Simulation summary

Task: estimate the MEAM (force field) result for orthorhombic Cu4Co3 (No. 44).
Answer: bulk modulus B0 165 GPa

Experimentally, Sn2S3 (orthorhombic, Pnma) has a formation enthalpy of -263.6 kJ/mol (298 K).
Q: What does rSCAN give for monoclinic Sn2S3 (No. 11) (remark: doubtful: it includes the strain energy of another functional's geometry)?
A: The E_f is -0.44 eV atom⁻¹.

Q: What does r²SCAN give for the (100) surface of InAl4Sb5 (I-4) (4.9 Å film)?
A: The ionisation energy is 4.71 eV.

Task: estimate the r²SCAN result for monoclinic GaCd2CuTe2S2 (No. 5).
Answer: V/N 26.1 Å³/atom

Q: What does PBEsol give for the (001) surface of Sc3Hf2N4 (C2/m) (6.7 Å film)?
A: The surface energy is 2.27 J/m².

Q: What does r²SCAN give for Ge substituting for O (4-fold site) in Ca2Ga2O5 (Ima2) (1 in 20)?
A: The ΔE_sub is 8.90 eV.

Q: What does PBEsol give for neutral N_As in hexagonal ZnLaAsN (No. 186) (32-atom cell)?
A: The DOS near EF (about ±0.4 eV) is 0.717 states/eV per atom.

Q: What does HISS give for a hexagonal Co3Ru(11-20) slab (No. 187) (3.8 Å film)?
A: The DOS near EF (about ±0.2 eV) is 0.180 states/eV per atom, the spin polarization near the Fermi level is 38.09 % and the highest spin moment of any atom is 2.348 Bohr magnetons.

Task: estimate the PET-OMAD-S+D3(BJ) (machine-learned potential) result for monoclinic Al2InSe3 (No. 12).
Answer: E_f -0.52 eV atom⁻¹

Task: estimate the PBEsol result for Cd2ZnTe3 (Cc).
Answer: calculated largest Eg near the Fermi energy 0.795 eV and calculated energy separation between the highest filled and lowest empty states 0.795 eV

Q: What does r²SCAN give for As substituting for Te (site 1 of 5) in Pb6SnSe2Te5 (I4mm) (4% As)?
A: The average distance from the dopant site to its 6 nearest neighbors is 3.006 Å.

Task: estimate the MS1 result for neutral Ta_Te (next to 3 Cu and 1 Ta) in tetragonal VTaCu6Te8 (No. 115) (32-atom cell).
Answer: cell spin magnetic moment 1 Bohr magnetons and highest spin moment of any atom 0.524 Bohr magnetons